Calculated properties

r²SCAN + spin-orbit coupling gives KAg2PSe4 in I-42m a SOC-induced valence-band spin splitting of 0.00 meV, a valence-band spin-splitting strength αv of 0.10 eV Å, a CB spin splitting of 0.00 meV and a conduction-band spin-splitting coefficient α of 0.07 eV Å.

r²SCAN+rVV10 predicts that BaSrMgSb2 in Cmc21 has an average partial charge on barium by Bader partitioning of 1.34 e, an average partial charge on strontium by Bader partitioning of 1.37 e, an average partial charge on magnesium by Bader partitioning of 1.50 e and an average partial charge on antimony by Bader partitioning of -2.10 e.

r²SCAN+U predicts that FeIrO5 in P-1 has an enthalpy of formation of -0.90 eV per atom.

r²SCAN+rVV10 predicts that Cs2AuVS4 in Fddd has an energy above the convex hull of 16 meV per atom, a cohesive energy of the solid of 3.94 eV per atom, a density of 4.55 g/cm^3 and a formation enthalpy with spin-orbit coupling of -1.111 eV per atom.

r²SCAN+rVV10 gives SrBiSb2 in P4/mmm (remark: metallic, and in good metals electrons carry most of the heat) a B/G of 3.75, a speed of longitudinal sound waves of 3.02 km s⁻¹, a transverse acoustic velocity of 1.34 km s⁻¹, a Debye-averaged speed of sound of 1.51 km s⁻¹, a Debye temperature (ΘD) of 145 K and a minimum lattice contribution to the thermal conductivity of 0.33 W m-1 K-1.

r2SCAN predicts that ErCo4B4 in P42/nmc has a net magnetic moment excluding 4f moments of 0.00 μB per formula unit.

r2SCAN predicts that SrPd3Sb in Imma has a N(EF) with SOC of 0.37 per eV per atom.

r²SCAN+U gives Rb3UI2Br6 in C2/m a U local moment of 1.34 μB and an I local moment of -0.04 μB.

r2SCAN gives Sr2Pd3PtAs4 in P-4m2 a volume per atom of 20.0 Å³/atom.

r2SCAN predicts that Co2Te3 in R-3c has a mean Bader basin volume V_Bader of Co of 12.3 Å^3 and a mean Bader basin volume V_Bader of Te of 26.8 Å^3.

r2SCAN gives TiNi3Zn2 in P-3m1 a compression modulus of 173 GPa.

r²SCAN+rVV10 gives Rb2KScBr6 in P21/c a minimum Sc–Br interatomic distance of 2.64 angstrom, a minimum K–Br interatomic distance of 3.13 angstrom and a minimum Rb–Br interatomic distance of 3.39 angstrom.

r2SCAN gives Zr2ZnSb in P21/m a bare Drude plasma energy of 3.42 eV, a smallest eigenvalue of the unscreened plasma frequency tensor of 2.56 eV, a position of the lowest plasmon resonance of 16.39 eV, a solar absorptance of an opaque sample of 50 %, a fraction of daylight transmitted by a 10-nm-thick film of 28 % and a hyperbolic spectral bandwidth Δ(ħω) of 0.00 eV.

r²SCAN + spin-orbit coupling predicts that Rb2Ni3Se4 in Fddd has an Eg (r2SCAN+SOC) of 0.73 eV.

r2SCAN predicts that BaSr2In9 in R-3m has a volume per atom of 29.3 Å³/atom.

r²SCAN+rVV10 predicts that C16H14K2N6O5 in C2 has a compression modulus of 16 GPa.